Simulation summary

Calculations on boron replacing silicon in orthorhombic MgZnSiO4 (Imma, No. 74) (1 in 8) with DFT-LDA yield a total spin moment ms of the cell of 0.964 μ_B and a largest atomic spin magnetic moment of 0.092 μ_B.
With DFT (PBEsol), we obtain for niobium replacing zirconium (site 1 of 2) in orthorhombic HfZr3O8 (Pmm2, No. 25) (1 in 6) a total spin moment ms of the cell of 0.999 μ_B.
Calculations on a neutral Ga vacancy (next to 3 As and 1 P) in In3Ga2P3As2 (Cm) (30-atom cell) with DFT-LDA (remark: doubtful) yield a total spin moment ms of the cell of 0.265 μ_B and a largest atomic spin magnetic moment of 0.080 μ_B.
Calculations on boron replacing silicon in rhombohedral ZnSiO3 (R32, No. 155) (1 in 8) with DFT (PBE) yield a total spin moment ms of the cell of 0.999 μ_B and a largest atomic spin magnetic moment of 0.148 μ_B.
Calculations on a neutral missing antimony atom in cubic CoSb3 (Im-3, No. 204) (32-atom cell) with DFT (PBE) (remark: doubtful) yield a total spin moment ms of the cell of 1.003 μ_B.
With HSE06 hybrid DFT, we obtain for a neutral missing hydrogen atom in cubic SrH2 (Fm-3m, No. 225) (24-atom cell) (remark: doubtful) a total spin moment ms of the cell of 0.250 μ_B and a largest atomic spin magnetic moment of 0.003 μ_B.
Calculations on a neutral missing strontium atom in tausonite (SrTiO3) (40-atom cell) with DFT (PBE) (remark: doubtful) yield a total spin moment ms of the cell of 0.118 μ_B and a largest atomic spin magnetic moment of 0.006 μ_B.
With DFT (PBEsol), we obtain for aluminum replacing silicon (site 2 of 2) in monoclinic GeSi2N4 (P2_1/m, No. 11) (1 in 8) (remark: doubtful: the moment doesn't fit the electron count, so bands are partly filled on this k-mesh) a total spin moment ms of the cell of 0.667 μ_B and a largest atomic spin magnetic moment of 0.151 μ_B.